- beta-Si3N4 (P63/m), interstitial Ta, charge -2, spin 1/2, about C1 symmetry, nucleus: N with 3 Si at 1.73 to 1.74 Å, 3.4 Å from the atom with the most spin: HSE06 hybrid DFT (remark: a lower, rearranged state exists) ¹⁴N principal hyperfine coupling constant (smallest in magnitude) 2.38 MHz, ¹⁴N A-tensor eigenvalue of intermediate magnitude 2.39 MHz, principal ¹⁴N hyperfine coupling constant of largest magnitude 4.23 MHz, core spin-polarisation contribution to the ¹⁴N Fermi contact term -0.43 MHz